Simulation summary

compound  symmetry  method  remark  mixing energy relative to InGaS2 and InGaTe2 in the R3m structure [meV atom⁻¹]
In2Ga2TeS3  R3m  MACE-MPA-0+D3(BJ) (machine-learned potential)  doubtful: the cell and its end members may not have kept one structure  40.56